With transition-state theory on optB88-vdW//r²SCAN+rVV10, we obtain for the reaction O-[C5H13O2Si]* + HfCp(NMe2)3 → O-Hf(C5H5)(NMe2)2* + [C5H13O2Si]NMe2 (HfCp(NMe2)3 = (cyclopentadienyl)tris(dimethylamido)hafnium) at a full inhibitor layer of trimethoxy(propyl)silane (bound by Si(nPr)(OMe)3 + H* → SiC5H13O2* + CH4O; 2.8 per nm²) on amorphous SiO2 with 4.1 OH per nm² (1.45 nm² cell, gas at 10 Pa) (remark: not checked against measurements; from a constrained structure, not a true saddle; one patch of a glass that a learned potential made; the slab has a lower form; with estimated vibrations) a log10 of the forward rate constant from the adsorbed state (s⁻¹) at 250 °C of -33.5.

Calculations on the reaction HCOOH → O2CH* + H* (by O-H scission) on amorphous HfO$_2$ with 6.7 OH/nm² (supercell area 1.19 nm², p$_{gas}$ = 10 Pa) with transition-state theory on HSE06-D3(BJ)//r²SCAN+rVV10 (remark: r2SCAN+rVV10 missed its lab check on sticking probabilities; one patch of a glass that a learned potential made; the saddle may be that of another motion; with estimated vibrations) yield a log10 of the forward rate constant from the adsorbed state (s⁻¹) at 250 °C of 9.9.

With transition-state theory on optB88-vdW//r²SCAN+rVV10, we obtain for the reaction BuPO3H2 → O2P(OH)Bu* + H* (by O-H scission; BuPO3H2 = butylphosphonic acid) on amorphous Al$_2$O$_3$ with 7.2 OH/nm² (supercell area 1.11 nm², p$_{gas}$ = 10 Pa) (remark: r2SCAN+rVV10 missed its lab check on sticking probabilities; one patch of a glass that a learned potential made; other bonds change too; the slab has a lower form; with estimated vibrations) a log10 of the forward rate constant from the adsorbed state (s⁻¹) at 250 °C of 7.1.

With transition-state theory on HSE06-D3(BJ)//r²SCAN+rVV10, we obtain for the reaction RuO4 → RuO4* (in which the surface's Si-N bond parts) at a full inhibitor layer of 1,2,4-triazole (bound by triazole + NH2* → C2H2N3* + NH3; 3.4 per nm²) on NH$_2$/NH-terminated amorphous Si$_3$N$_4$ (4.3 NH$_2$/nm², 4.3 NH/nm²) (supercell area 1.16 nm², p$_{gas}$ = 10 Pa) (remark: not checked against measurements; a structure isn't fully relaxed; from a constrained structure, not a true saddle; its edge-sharing tetrahedra may be unusually reactive; one patch of a glass that a learned potential made; the slab has a lower form; with estimated vibrations) a log10 of the forward rate constant from the adsorbed state (s⁻¹) at 250 °C of -14.9.

With transition-state theory on optB88-vdW//r²SCAN+rVV10, we obtain for the reaction Mo(CO)6 → Mo(CO)5* + CO* at a full inhibitor layer of 1-octanethiol (bound by OctSH → C8H17S* + ½ H2; 5.9 per nm²), less one molecule per cell, on Mo(110) (clean surface) (supercell area 1.54 nm², p$_{gas}$ = 10 Pa) (remark: not checked against measurements; from a constrained structure, not a true saddle; the reference layer relaxed to a lower form; the top may be a constrained point on the way into the layer; with estimated vibrations) a log10 of the forward rate constant from the adsorbed state (s⁻¹) at 250 °C of -27.6.

With transition-state theory on ωB97M-V//r²SCAN+rVV10, we obtain for the reaction O-H* + Hf(NMe2)4 → O-Hf(NMe2)3* + HNMe2 (Hf(NMe2)4 = tetrakis(dimethylamido)hafnium) at a full inhibitor layer of bis(dimethylamino)dimethylsilane (bound by SiMe2(NMe2)2 + H* → SiC4H12N* + C2H7N; 2.3 per nm²) on hydroxylated m-ZrO$_2$($\bar{1}$11) with 4.5 bridging OH/nm² (supercell area 1.33 nm², p$_{gas}$ = 10 Pa) (remark: not checked against measurements; from a constrained structure, not a true saddle; the reference layer relaxed to a lower form; with estimated vibrations) a log10 of the forward rate constant from the adsorbed state (s⁻¹) at 250 °C of -42.2.

Calculations on the reaction [C5H4N]* + Ru(chd)(CO)3 → [C5H4N]Ru(chd)(CO)2* + CO (Ru(chd)(CO)3 = tricarbonyl(1,3-cyclohexadiene)ruthenium) at a full inhibitor layer of pyridine (bound by pyridine → C5H4N* + ½ H2; 4.5 per nm²), less one molecule per cell, on clean TiN(100) (supercell area 1.78 nm², p$_{gas}$ = 10 Pa) with transition-state theory on optB88-vdW//r²SCAN+rVV10 (remark: not checked against measurements; a spectator ligand has slipped on or left its metal; from a constrained structure, not a true saddle; other bonds change too; with estimated vibrations) yield a log10 of the forward rate constant from the adsorbed state (s⁻¹) at 250 °C of -12.7.

With transition-state theory on optB88-vdW//r²SCAN+rVV10, we obtain for the reaction HfCp2Me2 → Hf(C5H5)2Me* + Me* (HfCp2Me2 = bis(cyclopentadienyl)dimethylhafnium) at a full inhibitor layer of acetylacetone (enol) (bound by Hacac → C5H7O2* + ½ H2; 2.7 per nm²) on W(110) (clean surface) (supercell area 1.48 nm², p$_{gas}$ = 10 Pa) (remark: not checked against measurements; from a constrained structure, not a true saddle; the inhibitors move aside, over an unknown barrier; with estimated vibrations) a log10 of the forward rate constant from the adsorbed state (s⁻¹) at 250 °C of -11.5.

With transition-state theory on HSE06-D3(BJ)//r²SCAN+rVV10, we obtain for the reaction O-H* + HfCp(OMe)3 → O-Hf(OMe)3* + CpH (HfCp(OMe)3 = (cyclopentadienyl)trimethoxohafnium) on amorphous MoO3 with 4.1 OH per nm² (a model of molybdenum's native oxide) (1.46 nm² cell, gas at 10 Pa) (remark: r2SCAN+rVV10 missed its lab check on sticking probabilities; includes a rearrangement of the surface; one patch of a glass that a learned potential made; with estimated vibrations) a log10 of the forward rate constant from the adsorbed state (s⁻¹) at 250 °C of 4.1.

Calculations on the reaction [C2H3O2]* + Hf(OtBu)4 → OtBu* + [C2H3O2]Hf(OtBu)3* (Hf(OtBu)4 = tetrakis(tert-butoxo)hafnium) at a full inhibitor layer of acetic acid (bound by AcOH → C2H3O2* + ½ H2; 7.6 per nm²) on bare Ru(0001) (1.57 nm² cell, gas at 10 Pa) with transition-state theory on rev-vdW-DF2//r²SCAN+rVV10 (remark: not checked against measurements; a surface atom is drawn up, over an unknown barrier; from a constrained structure, not a true saddle; its electronic state is in doubt; with estimated vibrations) yield a log10 of the forward rate constant from the adsorbed state (s⁻¹) at 250 °C of -56.4.